Task: estimate the r2SCAN result for monoclinic Co3Sc2Si5 [No. 15] (remark: the magnetic order is undecided).
Answer: maximum local magnetic moment 0.49 μ_B, magnetization 0.00 T, magnitude of the spin polarization at the Fermi level 0.00 % and lowest energy among non-FM spin configurations, referenced to FM -3 meV per magnetic atom

Task: estimate the r2SCAN result for cubic Ga4Co4Er3 [No. 217].
Answer: formation energy per atom -0.41 eV atom⁻¹

Q: What does r2SCAN+DMFT at 600 K with a fixed double counting, paramagnetic give for cubic In7Co3 [No. 229] (double counting: fixed, bands: r2scan, kelvin: 600)?
A: The charge gap of the paramagnetic DMFT solution is 0.0 eV.

Q: What does B3LYP give for orthorhombic W8In4O27 [No. 35]?
A: The computed minimum direct energy gap is 2.66 eV, the computed electronic band gap Eg with SOC included is 2.21 eV, the ρ is 6.82 g cm⁻³ and the formation energy with respect to competing phases is 47 meV/atom.

Task: estimate the r2SCAN result for VH2 [I4/mmm].
Answer: magnetic moment 0.00 Bohr magnetons per atom

Task: estimate the r2SCAN result for monoclinic Nb4Zr3N8 [No. 8].
Answer: atomic volume 11.8 Å³/atom

Task: estimate the r2SCAN result for BaAu3GaS4 [I41/acd].
Answer: magnetic moment 0.00 Bohr magnetons per atom

Q: What does r2SCAN give for Zn3N2 [P63/mmc]?
A: The magnetic moment is 0.00 Bohr magnetons per atom.

Task: estimate the r2SCAN+U+rVV10 result for rhombohedral FeSbO3 [No. 160].
Answer: formation energy per atom -1.52 eV atom⁻¹

Task: estimate the r2SCAN result for cubic Zr2HfN4 [No. 227].
Answer: magnetic moment 0.00 Bohr magnetons per atom

Task: estimate the r2SCAN result for triclinic Cu3Ag2O6 [No. 2].
Answer: formation energy per atom -0.47 eV atom⁻¹

Q: What does r2SCAN+U give for monoclinic Mn3Cd2O8 [No. 12]?
A: The ρ is 5.86 g cm⁻³ and the formation energy with respect to competing phases is -42 meV/atom.